Relaxed structures from a DFT study of Mg on Al's site at the Al core of the 90° Shockley partial in AlAs (F-43m)

They can include metastable forms and reference structures, such as a clean host or a free molecule. Learned potentials proposed many of the starting structures, and made any amorphous part.

The defect in the dipole's cell (Al287As288Mg, charge -1), relaxed in r2SCAN:
576
Lattice="19.6482 -19.728 0.0167 22.0094 19.728 -0.0284 0 0 16.0645" pbc="T T T"
As 10.988 -10.281 0.016
As 17.978 -10.27 0.01
Al 20.303 -9.451 0.012
Al 27.211 -9.44 0.006
As 20.339 -6.986 0.02
As 27.228 -6.99 0.019
Al 8.597 -6.168 0.012
Al 22.664 -6.16 0.021
Al 29.54 -6.195 0.038
Al 15.696 -6.139 0.001
As 8.507 -3.718 0.013
As 22.791 -3.696 0.025
As 29.599 -3.738 0.034
Al 3.83 -2.865 0.001
Al 18.182 -2.867 0.012
Al 25.124 -2.862 0.027
As 18.514 -0.417 -0.003
Al 7.977 0.418 0.031
Al 20.868 0.422 0.01
As 7.674 2.883 -0.006
As 21.181 2.873 0.016
As 14.416 3.064 0.018
Al 23.522 3.704 0.02
Al 16.7 3.791 0.038
As 30.647 6.117 0.014
As 16.764 6.225 0.028
As 23.63 6.165 0.013
Al 12.161 7.034 0.015
Al 19.061 7.021 0.019
Al 25.965 6.973 0.016
Al 32.989 6.954 -0.006
As 25.993 9.439 0.002
As 12.152 9.464 0.017
As 19.072 9.471 0.012
Al 14.469 10.221 0.023
Al 21.373 10.295 0.002
Al 28.32 10.255 0.006
As 14.448 12.649 0.037
As 28.288 12.721 -0.01
As 21.329 12.754 -0.011
Al 16.726 13.498 -0.017
Al 23.636 13.575 -0.015
Al 30.636 3.634 0.061
Al 31.928 -3.021 0.166
Al 13.944 0.691 0.348
As 32.483 -0.616 0.554
Al 11.633 0.613 1.52
As 34.782 -0.619 1.694
As 12.268 -3.626 1.906
As 22.033 19.314 1.934
As 16.987 -16.848 1.998
Al 19.3 -16.021 2
As 19.183 -13.56 2.009
As 26.072 -13.518 1.994
Al 14.475 -12.772 2.013
Al 21.495 -12.738 2.007
As 14.473 -10.282 2.009
As 21.458 -10.277 2.016
As 28.332 -10.248 2.019
Al 30.641 -9.478 2.036
Al 9.825 -9.428 2.031
Al 16.808 -9.446 2.018
Al 23.768 -9.447 2.016
As 30.629 -7.051 2.046
As 16.844 -6.968 2.023
As 23.798 -6.988 2.025
As 9.837 -6.933 2.018
Al 19.188 -6.156 2.026
Al 26.108 -6.155 2.029
Al 12.19 -6.102 1.973
As 5.033 -3.681 2.019
As 19.314 -3.688 2.031
As 26.217 -3.699 2.035
Al 35.14 -3.044 1.983
Al 21.669 -2.86 2.032
Al 7.356 -2.803 2.042
Al 14.687 -2.828 2.008
As 22.012 -0.409 2.016
As 28.849 -0.441 2.028
Al 4.646 0.422 2.03
Al 24.402 0.413 2.003
Al 39.336 0.423 1.955
As 4.24 2.869 1.989
As 17.771 2.876 2.033
As 24.691 2.869 2.015
As 10.98 2.959 1.976
Al 34.18 3.562 1.998
Al 20.075 3.71 2.033
Al 27.07 3.653 2.033
Al 6.497 3.765 1.96
Al 13.242 3.827 2.012
As 27.14 6.132 2.016
As 34.153 6.068 1.99
As 20.181 6.169 2.024
As 13.3 6.258 2.03
Al 29.488 6.938 2.042
Al 8.711 7.046 1.983
Al 15.61 7.011 2.035
Al 22.492 6.999 2.022
As 15.615 9.448 2.039
As 29.511 9.429 2.013
As 22.522 9.462 2.011
Al 17.91 10.272 2.019
Al 24.839 10.285 2.008
As 17.867 12.723 2.01
As 24.808 12.751 1.996
Al 20.156 13.562 1.996
Al 27.128 13.581 1.999
As 20.042 16.018 1.976
Al 22.328 16.856 1.97
Al 32.945 -6.337 2.076
Al 28.54 -2.892 2.057
As 7.009 -0.35 2.133
As 15.252 -0.425 2.09
Al 17.525 0.418 2.057
As 31.753 2.797 2.088
As 32.915 -3.941 2.158
Al 31.144 0.391 2.311
As 11.847 -0.416 3.765
As 38.115 -0.411 3.904
Al 35.645 0.346 3.873
As 20.45 -16.85 4.012
Al 22.747 -16.017 4.014
As 15.673 -13.585 4.016
As 22.639 -13.56 4.02
Al 18 -12.75 4.017
Al 24.935 -12.724 4.018
As 10.992 -10.301 4.029
As 17.977 -10.279 4.022
As 24.899 -10.271 4.027
Al 20.303 -9.455 4.025
Al 13.314 -9.427 4.019
Al 27.196 -9.439 4.028
As 20.34 -6.99 4.03
As 27.209 -6.998 4.039
As 13.336 -6.937 4.01
Al 22.665 -6.159 4.034
Al 15.688 -6.13 4.038
Al 8.681 -6.028 4.024
As 36.273 -3.751 4.032
As 22.793 -3.698 4.037
As 8.713 -3.505 4.022
Al 3.787 -2.88 4.009
Al 18.174 -2.855 4.044
Al 11.194 -2.781 3.951
As 3.436 -0.427 3.982
As 25.469 -0.414 4.041
Al 1.12 0.421 3.977
Al 20.896 0.418 4.05
As 35.431 2.815 3.985
As 14.335 2.873 3.991
As 21.206 2.871 4.033
As 7.568 3.022 3.991
Al 16.63 3.7 4.031
Al 23.543 3.701 4.028
Al 37.771 3.668 3.973
Al 9.859 3.821 3.977
As 16.726 6.155 4.035
As 23.649 6.169 4.022
As 9.857 6.26 3.981
Al 32.988 6.929 4.01
Al 12.154 7.047 4.027
Al 19.029 6.981 4.028
Al 25.983 6.989 4.019
As 19.053 9.436 4.021
As 12.149 9.477 4.031
As 26.021 9.465 4.01
Al 21.355 10.273 4.016
Al 28.354 10.302 4.014
As 21.312 12.732 4.003
As 28.359 12.793 3.999
Al 16.712 13.526 4.022
Al 23.616 13.556 3.998
As 23.495 16.014 3.981
Al 18.87 16.872 3.97
Al 29.516 -6.204 4.05
As 29.551 -3.776 4.075
As 15.79 -3.657 4.057
Al 31.833 -2.957 4.134
Al 25.126 -2.858 4.053
As 32.271 -0.619 4.115
As 18.547 -0.41 4.105
Al 14.114 0.404 4.09
As 28.212 2.825 4.06
Al 30.619 3.586 4.124
As 30.649 6.083 4.066
Al 14.465 10.232 4.053
As 14.443 12.659 4.078
Al 27.861 0.354 4.152
Al 8.056 0.62 4.209
Al 10.359 0.623 5.361
Al 39.295 0.411 5.922
As 10.982 2.948 5.945
As 16.961 -16.856 6.015
Al 19.28 -16.028 6.022
As 19.172 -13.564 6.03
As 26.069 -13.518 6.041
Al 14.499 -12.75 6.027
Al 21.487 -12.741 6.033
As 14.484 -10.27 6.027
As 21.451 -10.279 6.037
As 28.338 -10.247 6.032
Al 30.645 -9.457 6.048
Al 9.825 -9.431 6.031
Al 16.817 -9.448 6.032
Al 23.762 -9.448 6.039
As 16.854 -6.979 6.037
As 23.791 -6.99 6.046
As 9.837 -6.935 6.026
Al 19.193 -6.164 6.04
Al 26.102 -6.156 6.049
Al 12.18 -6.083 6.031
As 5.004 -3.714 6.006
As 19.316 -3.703 6.046
As 12.239 -3.594 6.042
Al 21.663 -2.871 6.043
Al 35.128 -2.904 6.036
Al 7.313 -2.824 6
As 34.891 -0.452 6.021
As 6.743 -0.422 6.015
Al 4.476 0.413 6.02
Al 24.326 0.42 6.034
As 4.222 2.874 6.011
As 17.744 2.864 6.041
As 24.67 2.875 6.042
Al 34.241 3.628 6.031
Al 13.263 3.746 5.993
Al 20.062 3.693 6.035
Al 27.038 3.689 6.044
Al 6.488 3.763 6.019
As 34.188 6.113 6.016
As 13.291 6.194 6.015
As 20.172 6.155 6.033
As 27.126 6.159 6.034
Al 8.712 7.041 5.992
Al 15.595 6.986 6.04
Al 22.488 6.985 6.027
As 22.516 9.448 6.021
As 29.508 9.442 6.025
Al 17.906 10.251 6.027
Al 24.834 10.269 6.016
As 17.87 12.698 6.017
As 24.797 12.731 6.002
Al 20.151 13.56 6.006
Al 27.115 13.557 5.997
As 20.032 16.02 5.981
Al 22.318 16.857 5.983
As 22.011 19.317 5.959
As 30.639 -7.026 6.058
Al 32.941 -6.251 6.096
As 32.907 -3.826 6.147
As 26.214 -3.709 6.061
Al 14.643 -2.8 6.082
Al 28.512 -2.803 6.066
As 29.093 -0.453 6.083
As 21.988 -0.421 6.056
Al 17.36 0.421 6.107
As 31.907 2.759 6.134
Al 29.476 6.956 6.051
As 15.609 9.427 6.054
As 14.979 -0.353 6.237
Al 32.478 0.323 6.289
As 10.198 -0.416 7.622
Al 10.822 -2.79 7.936
Al 27.771 0.366 7.911
Al 36.019 0.405 7.941
Al 9.877 3.798 7.938
As 20.454 -16.854 8.033
Al 22.755 -16.026 8.042
As 15.685 -13.559 8.039
As 22.645 -13.565 8.043
Al 18.009 -12.736 8.041
As 10.984 -10.295 8.042
As 17.976 -10.27 8.045
As 24.905 -10.266 8.05
Al 20.3 -9.452 8.046
Al 13.311 -9.438 8.037
Al 27.208 -9.443 8.045
As 13.345 -6.952 8.031
Al 8.605 -6.154 8.031
Al 15.697 -6.151 8.05
As 36.287 -3.791 8.013
As 8.514 -3.696 8.015
Al 3.803 -2.877 8.017
Al 25.089 -2.859 8.043
As 38.321 -0.432 7.997
Al 1.117 0.416 8.024
Al 7.917 0.384 7.972
As 28.186 2.828 8.045
As 35.484 2.834 8.036
As 7.644 2.861 7.982
As 14.395 3.007 8.025
Al 23.52 3.701 8.046
Al 37.8 3.705 8.01
Al 16.681 3.758 8.043
As 9.854 6.235 7.989
As 16.75 6.198 8.047
As 23.63 6.163 8.041
Al 32.976 6.935 8.018
Al 12.157 7.019 8.011
Al 19.049 7.003 8.04
Al 25.963 6.977 8.042
As 25.994 9.443 8.03
As 12.151 9.452 8.023
As 19.064 9.454 8.037
Al 21.365 10.281 8.027
Al 28.324 10.257 8.032
As 21.319 12.74 8.014
As 28.294 12.725 8.012
Al 16.721 13.498 8.024
Al 23.625 13.561 8.009
As 23.507 16.021 7.989
Al 18.89 16.832 8.005
Al 24.94 -12.719 8.052
As 20.331 -6.99 8.054
As 27.224 -6.995 8.053
Al 22.654 -6.163 8.052
Al 29.531 -6.191 8.064
As 15.812 -3.686 8.064
As 22.766 -3.704 8.059
As 29.583 -3.746 8.067
Al 18.182 -2.876 8.062
As 3.457 -0.424 8.069
As 18.515 -0.428 8.084
As 25.402 -0.413 8.051
Al 20.855 0.417 8.055
As 21.18 2.867 8.052
Al 30.595 3.57 8.091
As 30.641 6.073 8.053
Al 14.457 10.242 8.056
As 14.43 12.68 8.088
Al 31.897 -3.019 8.218
Al 13.898 0.622 8.297
As 32.414 -0.612 8.682
Al 11.54 0.635 9.362
As 34.729 -0.61 9.759
As 12.19 -3.533 9.948
As 10.991 2.987 9.931
As 16.999 -16.842 10.036
Al 19.309 -16.016 10.043
As 19.184 -13.557 10.046
As 26.097 -13.572 10.043
Al 14.47 -12.773 10.046
Al 21.495 -12.739 10.049
As 14.468 -10.285 10.048
As 28.341 -10.278 10.046
Al 30.652 -9.503 10.05
As 9.831 -6.938 10.039
Al 12.164 -6.046 10.006
As 5.005 -3.702 10.031
Al 35.142 -3.03 10.024
Al 7.326 -2.863 10.039
As 28.753 -0.457 9.991
Al 24.28 0.431 10.041
Al 39.378 0.434 10.005
As 4.279 2.866 10.027
Al 34.186 3.569 10.032
Al 6.569 3.698 10.009
Al 13.239 3.861 9.977
As 34.142 6.071 10.024
As 13.298 6.281 10.04
Al 8.73 7.011 10.013
Al 15.612 7.015 10.048
Al 22.483 6.991 10.047
As 29.508 9.425 10.041
As 22.515 9.454 10.038
Al 17.915 10.264 10.046
Al 24.832 10.276 10.035
As 17.875 12.712 10.038
As 24.798 12.74 10.021
Al 20.164 13.551 10.027
Al 27.117 13.562 10.018
As 20.056 16.007 10.009
Al 22.339 16.848 10.005
As 22.049 19.306 10.017
As 21.455 -10.28 10.051
Al 16.805 -9.454 10.055
Al 23.764 -9.452 10.056
Al 9.823 -9.432 10.051
As 30.639 -7.078 10.054
As 16.841 -6.98 10.068
As 23.786 -6.996 10.058
Al 32.934 -6.295 10.139
Al 19.182 -6.167 10.064
Al 26.095 -6.174 10.056
As 19.3 -3.702 10.081
As 26.179 -3.718 10.054
Al 21.646 -2.869 10.066
Al 28.491 -2.916 10.06
Al 14.637 -2.844 10.057
As 7.022 -0.408 10.094
As 15.129 -0.421 10.149
As 21.935 -0.415 10.081
Al 4.645 0.416 10.055
Al 17.458 0.418 10.117
As 17.741 2.869 10.061
As 24.663 2.877 10.06
Al 20.057 3.7 10.061
Al 27.042 3.676 10.052
As 27.126 6.147 10.053
As 20.17 6.159 10.051
Al 29.481 6.933 10.062
As 15.617 9.45 10.059
As 31.748 2.761 10.152
As 32.888 -3.868 10.254
Al 31.017 0.385 10.428
As 10.91 -0.277 11.673
As 38.147 -0.418 11.931
Al 35.754 0.41 11.857
As 20.479 -16.851 12.047
Al 22.781 -16.029 12.049
As 15.681 -13.569 12.048
Al 13.304 -9.411 12.046
As 13.318 -6.911 12.032
Al 8.643 -6.106 12.049
As 36.292 -3.763 12.049
As 8.607 -3.62 12.038
Al 3.809 -2.887 12.044
Al 10.964 -2.745 11.957
As 3.508 -0.43 12.041
Al 1.178 0.425 12.03
Al 27.682 0.403 11.978
Al 8.316 0.478 12.003
As 7.725 2.883 12.021
As 35.462 2.854 12.014
As 14.283 2.993 12.028
Al 37.802 3.694 12.004
Al 9.971 3.785 12.011
As 9.884 6.227 12.018
Al 32.984 6.942 12.038
As 26.004 9.458 12.045
Al 21.361 10.271 12.048
Al 28.335 10.281 12.041
As 21.323 12.73 12.035
As 28.323 12.761 12.027
Al 16.727 13.512 12.05
Al 23.627 13.555 12.031
As 23.514 16.014 12.015
Al 18.89 16.856 12
As 22.649 -13.573 12.054
Al 24.951 -12.756 12.051
Al 18.007 -12.744 12.051
As 10.984 -10.291 12.058
As 17.978 -10.279 12.057
As 24.895 -10.304 12.058
Al 20.302 -9.459 12.059
Al 27.193 -9.488 12.056
As 27.182 -7.052 12.063
As 20.337 -6.998 12.065
Al 29.498 -6.328 12.064
Al 22.657 -6.167 12.064
Al 15.678 -6.13 12.074
As 29.475 -3.915 12.05
As 15.762 -3.655 12.097
As 22.772 -3.708 12.068
Al 18.153 -2.863 12.087
Al 25.094 -2.877 12.061
As 25.364 -0.421 12.055
Al 20.847 0.423 12.109
Al 14.018 0.577 12.052
As 28.196 2.835 12.081
As 21.18 2.872 12.072
Al 16.628 3.724 12.054
Al 23.518 3.708 12.063
As 30.64 6.096 12.096
As 16.723 6.173 12.059
As 23.632 6.172 12.058
Al 19.033 6.983 12.057
Al 25.966 6.988 12.055
Al 12.167 7.053 12.055
As 19.059 9.437 12.051
As 12.152 9.48 12.059
Al 14.472 10.224 12.076
As 14.455 12.651 12.102
As 18.486 -0.411 12.157
Al 30.616 3.607 12.152
Al 31.695 -3.047 12.254
As 31.167 -0.629 12.759
As 28.887 -0.612 13.853
As 34.844 -0.479 13.889
As 16.977 -16.851 14.042
Al 19.298 -16.028 14.049
As 14.487 -10.255 14.048
Al 12.153 -6.056 14.044
As 12.149 -3.545 14.031
Al 7.342 -2.854 14.049
Al 35.129 -2.941 14.037
As 7.051 -0.393 13.976
Al 4.677 0.417 14.007
Al 39.32 0.421 13.954
As 4.289 2.865 14.031
As 11.033 3.001 14.045
Al 6.577 3.699 14.038
As 34.197 6.152 14.044
Al 8.737 7.016 14.032
As 17.889 12.706 14.047
As 24.803 12.74 14.042
Al 20.169 13.564 14.039
Al 27.124 13.561 14.038
As 20.055 16.025 14.012
Al 22.342 16.86 14.018
As 22.036 19.318 13.986
As 19.175 -13.566 14.06
As 26.104 -13.569 14.054
Al 14.511 -12.731 14.057
Al 21.489 -12.748 14.06
As 21.448 -10.287 14.067
As 28.345 -10.27 14.065
Al 23.757 -9.462 14.062
Al 30.651 -9.481 14.09
Al 9.823 -9.433 14.069
Al 16.821 -9.443 14.063
As 16.858 -6.977 14.065
As 23.775 -7.007 14.073
As 30.639 -7.05 14.095
As 9.823 -6.943 14.062
Al 32.947 -6.295 14.119
Al 19.197 -6.165 14.072
Al 26.086 -6.204 14.074
As 26.152 -3.755 14.076
As 5.021 -3.701 14.052
As 19.322 -3.705 14.075
Al 28.469 -3.031 14.056
Al 21.668 -2.871 14.081
Al 14.564 -2.808 14.095
As 21.997 -0.421 14.089
Al 24.329 0.434 14.08
Mg 11.501 0.497 14.117
Al 17.285 0.459 14.122
As 17.714 2.887 14.075
As 24.662 2.884 14.073
Al 20.049 3.7 14.074
Al 27.025 3.692 14.067
Al 34.277 3.683 14.059
Al 13.263 3.858 14.087
As 20.165 6.162 14.07
As 27.122 6.159 14.066
As 13.317 6.28 14.065
Al 15.627 7.013 14.078
Al 22.483 6.99 14.067
Al 29.468 6.97 14.081
As 15.63 9.444 14.079
As 29.5 9.449 14.057
As 22.516 9.454 14.059
Al 17.925 10.262 14.06
Al 24.835 10.274 14.055
As 32.913 -3.864 14.171
As 14.778 -0.317 14.215
As 31.944 2.828 14.16
Al 32.613 0.437 14.4
Al 35.963 0.383 15.878
Al 24.945 -12.719 16.048
As 13.347 -6.947 16.032
As 36.29 -3.787 16.027
As 10.206 -0.521 16.025
As 3.556 -0.404 16.041
As 25.544 -0.415 16.022
As 38.282 -0.43 15.986
Al 1.176 0.419 16.028
Al 27.943 0.411 16.022
As 35.479 2.824 16.048
As 28.237 2.857 16.048
Al 37.8 3.697 16.036
Al 9.921 3.809 16.034
As 23.527 16.037 16.032
Al 18.892 16.836 16.022
As 20.468 -16.855 16.053
Al 22.77 -16.031 16.053
As 15.684 -13.563 16.067
As 22.652 -13.569 16.062
Al 18.009 -12.738 16.07
As 24.908 -10.265 16.066
Al 13.317 -9.431 16.059
As 15.807 -3.669 16.053
Al 10.829 -2.863 16.058
As 9.862 6.245 16.052
